DFT (PBEsol) predicts that a neutral Fe antisite on the Sn site (Fe_Sn) in Y3FeAl3Sn2 (space group P-62m) (27 atoms per supercell, pure elements as reference) has a formation enthalpy of 2.7 eV.